Computed values

Crystal & Space group & Case & Method & Remark & Result \\
\hline
molybdenum carbide MoC & P$\bar{6}$m2 & In interstitial defect & optB86b-vdW on r²SCAN geometries & not checked against measurements; it pushes an atom of C off its site & solution energy of In relative to bulk In 11.88 eV \\
interstitially incorporated Ir in amorphous Nb$_{2}$O$_{5}$ & - & charge q = +3, E$_{F}$ − E$_{VBM}$ = E$_{g}$/2, mean of the per-cell minimum-energy sites & r2SCAN & not checked against measurements; a learned potential made the glass; the glass settled further in some cells & solution energy relative to bulk Ir 0.48 eV; solution energy relative to an isolated Ir atom -6.63 eV \\
zirconium silicide ZrSi$_{2}$ & Cmcm & B interstitial defect, B replaces Si and the displaced Si goes off-lattice (lowest-energy site), 3 Si neighbours, vs. α-rhombohedral B & PBEsol on rescaled r²SCAN geometries & not checked against measurements & solution energy E$_{sol}$ excluding zero-point energy 2.37 eV \\
tantalum nitride TaN & P$\bar{6}$m2 & substitutional Pt impurity at the Ta site & RPBE on r²SCAN geometries & not checked against measurements & solution energy of Pt relative to bulk Pt and bulk Ta 4.39 eV \\
RuSi & Pm-3m & K on Si's site & r2SCAN & not checked against measurements; may not be converged with the cell's size & solution energy of K relative to bulk K and bulk Si 4.76 eV \\
a-GeSe$_{2}$ & - & one N2 molecule, site of lowest insertion energy in one supercell, nearest atom of the unperturbed glass 1.89 Å from its center, tightest contact N–Se 3.34 Å & PBE0-D3(BJ) on r²SCAN+rVV10 geometries & not checked against measurements; a learned potential made the glass; counted from a lower form of the glass & dissolution energy (referenced to the free gas, negative if favorable) -0.22 eV \\
an extra Ni atom in silicon-rich hydrogenated amorphous silicon nitride (SiN:H) with 13% H & - & charge -1, Fermi level at mid-gap, mean over cells' lowest sites & PBEsol on r²SCAN geometries & not checked against measurements; the glass is a bond-switching model; charge or spin leaves the guest in some cells & solution energy relative to bulk Ni 1.30 eV; solution energy relative to an isolated Ni atom -4.16 eV \\
a-Sc$_{2}$O$_{3}$ & - & one H2 molecule, site of lowest insertion energy in one supercell, nearest atom of the unperturbed glass 1.95 Å from its center, tightest contact H–O 1.85 Å & rev-vdW-DF2 on r²SCAN+rVV10 geometries & not checked against measurements; a learned potential made the glass; bonds of the glass change; for the intact gas, which may also react with the glass & dissolution energy (referenced to the free gas, negative if favorable) 0.76 eV \\
MoSi2 & I4/mmm & K on Si's site, rich limits set by the pure elements or spontaneous vacancies, ignoring other compounds & optB86b-vdW on r²SCAN geometries & not checked against measurements; may not be converged with the cell's size & defect formation energy of dissolved K, Mo-rich chemical potentials, bulk K reference 5.37 eV; defect formation energy of dissolved K, Si-rich chemical potentials, bulk K reference 6.06 eV \\
Zr & P6$_{3}$/mmc & one boron atom captured by a single vacancy, B coordinated by 6 Zr, vacancy formation energy included, B from B$_{2}$H$_{6}$ releasing H$_{2}$ & PBEsol on rescaled r²SCAN geometries & not checked against measurements; a site further from the vacancy may bind it more & solution energy E$_{sol}$ excluding zero-point energy 1.83 eV; solution energy including r2SCAN zero-point energy 1.49 eV \\
niobium nitride Nb$_{2}$N & P$\bar{3}$1m & substitutional Ir impurity at the N site, lowest-energy inequivalent site, rich limits bounded by the elemental phases or spontaneous vacancy formation, competing compounds not considered & PBEsol on r²SCAN geometries & not checked against measurements & defect formation energy of dissolved Ir, Nb-rich chemical potentials, bulk Ir reference 3.84 eV; defect formation energy of dissolved Ir, N-rich chemical potentials, bulk Ir reference 7.05 eV \\
titanium carbide TiC & Fm$\bar{3}$m & substitutional Ge impurity at the C site & optB86b-vdW on r²SCAN geometries & not checked against measurements & defect formation energy of dissolved Ge, carbon chemical potential from diamond, Ge from its bulk 3.49 eV \\
Ti2AlC & P63/mmc & Mg on Al's site & RPBE on r²SCAN geometries & not checked against measurements & solution energy of Mg relative to bulk Mg and bulk Al 1.16 eV \\
Pt-Al compound PtAl$_{2}$ & Fm$\bar{3}$m & substitutional Ir impurity at the Pt site & PBEsol on r²SCAN geometries & not checked against measurements & solution energy of Ir relative to bulk Ir and bulk Pt 0.64 eV \\
an extra In atom in amorphous La2O3 & - & charge +3, Fermi level at mid-gap, mean over cells' lowest sites & DD-PBE0 on r²SCAN geometries & not checked against measurements; a learned potential made the glass; the glass settled further in some cells & solution energy relative to an isolated In atom -2.51 eV \\
niobium boride NbB$_{2}$ & P6/mmm & Ti interstitial defect & optB86b-vdW on r²SCAN geometries & not checked against measurements; it pushes an atom of B off its site & solution energy of Ti relative to bulk Ti 9.07 eV \\
extra iridium atom in amorphous SiOₓ where x = 1.75 & - & charge q = -1, E$_{F}$ − E$_{VBM}$ = E$_{g}$/2, mean of the per-cell minimum-energy sites & HSE06 on r²SCAN geometries & not checked against measurements; the glass is a bond-switching model & solution energy relative to an isolated Ir atom -3.66 eV \\
Ti$_{3}$SiC$_{2}$ & P6$_{3}$/mmc & substitutional Na impurity at the Ti site, most favorable crystallographically distinct site & optB86b-vdW on r²SCAN geometries & not checked against measurements & solution energy of Na relative to bulk Na and bulk Ti 4.68 eV \\
vanadium aluminum carbide V$_{2}$AlC & P6$_{3}$/mmc & substitutional Na impurity at the vanadium site & r2SCAN & not checked against measurements & solution energy of Na relative to bulk Na and bulk V 4.09 eV \\
titanium silicide TiSi$_{2}$ & Cmcm & substitutional Ca impurity at the Si site, lowest-energy inequivalent site, rich limits bounded by the elemental phases or spontaneous vacancy formation, competing compounds not considered & PBEsol on r²SCAN geometries & not checked against measurements & defect formation energy of dissolved Ca, Ti-rich chemical potentials, bulk Ca reference 1.75 eV; defect formation energy of dissolved Ca, Si-rich chemical potentials, bulk Ca reference 2.75 eV \\
tungsten nitride W$_{2}$N & I4$_{1}$/amd & Ni interstitial defect & r2SCAN & not checked against measurements; the host's order may not be its lowest; the ideal crystal is unstable in this method; a lower, disordered structure isn't counted & solution energy of Ni relative to bulk Ni 3.27 eV \\
Ir-Al compound IrAl & Pm$\bar{3}$m & substitutional vanadium impurity at the Ir site & r2SCAN & not checked against measurements; the ideal crystal is unstable in this method & solution energy of V relative to bulk V and bulk Ir 0.91 eV \\
tungsten silicide WSi$_{2}$ & I4/mmm & substitutional Ga impurity at the W site & RPBE on r²SCAN geometries & not checked against measurements; may not be converged with the cell's size & solution energy of Ga relative to bulk Ga and bulk W 4.20 eV \\
interstitial cobalt impurity in amorphous hydrogenated silicon-rich nitride (SiN:H, 13% H) & - & charge state 0, averaged over the lowest-energy site in each cell & HSE06 on r²SCAN geometries & not checked against measurements; the glass is a bond-switching model; the glass settled further in some cells & solution energy relative to an isolated Co atom -2.30 eV \\